A neutral N vacancy (site 2 of 4) in InGa3N4 (space group P3m1) (32-atom cell) was studied in r²SCAN, where its mean outward shift of the defect site's first shell of neighbours equals -0.043 Å and its largest shift of a host atom equals 0.159 Å.
Within PBEsol, a neutral Al vacancy in wurtzite AlN (space group P63mc) (under -0.5% of biaxial strain in the (0001) plane, 36-atom cell) is found to have a mean outward shift of the defect site's first shell of neighbours of 0.182 Å and a largest shift of a host atom of 0.198 Å.
The point defect V(W)^× (site 2 of 2) in Mo2Se7TeW2 (space group P3m1) (36-atom supercell) was studied in PBE+D3(BJ), where its mean outward shift of the defect site's first shell of neighbours equals -0.010 Å and its largest shift of a host atom equals 0.059 Å.
Within PBE, a neutral Y-on-Sc antisite (site 1 of 2) in YSc2InN4 (space group Pmm2) (32-atom cell) is found to have a mean outward shift of the defect site's first shell of neighbours of 0.063 Å and a largest shift of a host atom of 0.068 Å.
The point defect V(As)^× (site 3 of 3) in Al7As3P4 (space group R3m) (42-atom supercell) was studied in PBE, where its mean outward shift of the defect site's first shell of neighbours equals -0.287 Å and its largest shift of a host atom equals 0.387 Å.
Within LDA, the point defect V(As)^× in AlAsInSb (space group P3m1) (36-atom supercell) is found to have a mean outward shift of the defect site's first shell of neighbours of -0.528 Å and a largest shift of a host atom of 2.325 Å.
A neutral Fe-on-Sn antisite in Heusler TiFe2Sn (space group Fm-3m) (32-atom cell) was studied in PBE, where its mean outward shift of the defect site's first shell of neighbours equals -0.089 Å and its largest shift of a host atom equals 0.089 Å.
The point defect Au(P)^× (next to 1 Au and 3 Tl) in AuP2Tl (space group R3m) (28-atom supercell) was studied in PBEsol, where its mean outward shift of the defect site's first shell of neighbours equals 0.187 Å and its largest shift of a host atom equals 0.548 Å.
The point defect V(Si)^× (next to 4 Si) in Si5Sn3 (space group P-43m) (32-atom supercell) was studied in PBEsol, where its mean outward shift of the defect site's first shell of neighbours equals -0.593 Å and its largest shift of a host atom equals 0.593 Å.
A neutral Al vacancy (6-fold site) in θ-Al2O3 (space group C2/m) (30-atom cell) was studied in PBE, where its mean outward shift of the defect site's first shell of neighbours equals 0.216 Å and its largest shift of a host atom equals 0.367 Å.
The point defect V(Te)^× (next to 4 Cd) in Cd2MgSeTe2 (space group P3m1) (24-atom supercell) was studied in PBE, where its mean outward shift of the defect site's first shell of neighbours equals -0.096 Å and its largest shift of a host atom equals 1.160 Å.
Within PBE, the point defect V(Ge)^× in GeN2OSi (space group Cm) (-1.5% biaxial epitaxial strain on (001) (ordered-phase indexing), 35-atom simulation cell) is found to have a mean outward shift of the defect site's first shell of neighbours of 0.124 Å and a largest shift of a host atom of 0.442 Å.
Within PBEsol, a neutral Ca-on-In antisite in CaIn2 (space group P63/mmc) (36-atom cell) is found to have a mean outward shift of the defect site's first shell of neighbours of 0.029 Å and a largest shift of a host atom of 0.131 Å.
Within PBEsol, the point defect V(Be)^× in BeCGeTe (space group I212121) (+3% biaxial epitaxial strain on (010) (ordered-phase indexing), 32-atom simulation cell) is found to have a mean outward shift of the defect site's first shell of neighbours of 0.226 Å and a largest shift of a host atom of 0.246 Å.
Within PBEsol, the point defect V(N)^× in MoN (space group P63/mmc) (32-atom supercell) is found to have a mean outward shift of the defect site's first shell of neighbours of -0.002 Å and a largest shift of a host atom of 0.056 Å.
A neutral Bi-on-Sc antisite in ScBiFe2O6 (space group R3) (40-atom cell) was studied in PBE, where its mean outward shift of the defect site's first shell of neighbours equals 0.146 Å and its largest shift of a host atom equals 0.284 Å.
The point defect V(C)^× in delta-CW ((0001)-oriented, in-plane biaxial strain of -3%, supercell size 36 atoms) was studied in PBE, where its mean outward shift of the defect site's first shell of neighbours equals 0.013 Å and its largest shift of a host atom equals 0.037 Å.
Within r²SCAN, the point defect V(In)^× in In4PSb3 (space group P-43m) (32-atom supercell) is found to have a mean outward shift of the defect site's first shell of neighbours of -0.359 Å and a largest shift of a host atom of 0.458 Å.
A neutral Sn vacancy in half-Heusler HfPdSn (space group F-43m) (24-atom cell) was studied in r²SCAN, where its mean outward shift of the defect site's first shell of neighbours equals 0.018 Å and its largest shift of a host atom equals 0.023 Å.
Within PBE+D3(BJ), the point defect V(Se)^× (site 3 of 3) in Ga3InSSe3 (space group P3m1) (32-atom supercell) is found to have a mean outward shift of the defect site's first shell of neighbours of -0.181 Å and a largest shift of a host atom of 0.185 Å.
The point defect V(Cd)^× in AsCdPSn (space group R3m) (28-atom supercell) was studied in PBEsol, where its mean outward shift of the defect site's first shell of neighbours equals -0.498 Å and its largest shift of a host atom equals 0.621 Å.
A neutral Ag-on-Ti antisite in Ti2Ag (space group I4/mmm) (27-atom cell) was studied in PBE, where its mean outward shift of the defect site's first shell of neighbours equals 0.014 Å and its largest shift of a host atom equals 0.049 Å.
Within PBEsol, a neutral Zr vacancy in Hf3Zr2N5 (space group R-3m) (30-atom cell) is found to have a mean outward shift of the defect site's first shell of neighbours of 0.069 Å and a largest shift of a host atom of 0.083 Å.
Within PBEsol, the point defect V(S)^× in 2H-SZn (36-atom supercell) is found to have a mean outward shift of the defect site's first shell of neighbours of -0.311 Å and a largest shift of a host atom of 0.527 Å.
The point defect V(Si)^× (site 3 of 4) in Ge3Si4Sn (space group Pm) (+0.75% biaxial epitaxial strain on (100) (ordered-phase indexing), 32-atom simulation cell) was studied in PBE, where its mean outward shift of the defect site's first shell of neighbours equals -0.521 Å and its largest shift of a host atom equals 1.978 Å.
The point defect Na(Li)^× in Al2LiNaO4 (space group C2/m) (32-atom supercell) was studied in PBEsol, where its mean outward shift of the defect site's first shell of neighbours equals 0.041 Å and its largest shift of a host atom equals 0.065 Å.
The point defect V(Ge)^× (site 3 of 5) in Ge5Si5Sn2 (space group Pm) (24-atom supercell) was studied in PBEsol, where its mean outward shift of the defect site's first shell of neighbours equals -0.273 Å and its largest shift of a host atom equals 0.315 Å.
The point defect V(Te)^× (site 1 of 3) in Mo4S5Te3 (space group P3m1) (36-atom supercell) was studied in r²SCAN+D3(BJ), where its mean outward shift of the defect site's first shell of neighbours equals -0.037 Å and its largest shift of a host atom equals 0.044 Å.
Within PBE, a neutral H vacancy in Mn2NH (space group R-3m) (28-atom cell) is found to have a mean outward shift of the defect site's first shell of neighbours of 0.006 Å and a largest shift of a host atom of 0.012 Å.
The point defect V(Te)^× (site 4 of 4) in MoSe4Te4W3 (space group P3m1) (36-atom supercell) was studied in rev-vdW-DF2, where its mean outward shift of the defect site's first shell of neighbours equals -0.021 Å and its largest shift of a host atom equals 0.029 Å.
The point defect V(Se)^× (next to 1 Ge and 2 Sn) in Ge3SSe3Sn (space group Pm) (32-atom supercell) was studied in rVV10, where its mean outward shift of the defect site's first shell of neighbours equals -0.402 Å and its largest shift of a host atom equals 0.463 Å.
The point defect V(Sn)^× in anatase-type O2Sn (space group I41/amd) (30-atom supercell) was studied in PBE, where its mean outward shift of the defect site's first shell of neighbours equals 0.223 Å and its largest shift of a host atom equals 0.598 Å.